Formula & Symmetry & System & Theory & Remark & Result \\
\hline
cubic Fr2NiCl6 & Fm-3m & neutral Cl-on-Ni antisite defect (Cl_Ni), 36-atom cell & PBEsol & - & calculated largest energy gap near the Fermi level 0.655 eV; calculated HOMO-LUMO energy gap ΔE_HL 0.000 eV \\
tetragonal HfAgGe2(100) surface & P4/nmm & 7.7 Å film & rev-vdW-DF2 & doubtful: it includes the strain energy of another functional's geometry & surface formation energy 1.66 J/m² \\
monoclinic LaYSn2 & Pm & - & PBEsol & - & bulk modulus B_0 67 GPa \\
MgCu4P2 & P42/mnm & (001) surface, 5.6 Å film & PBEsol & - & surface formation energy 1.17 J/m² \\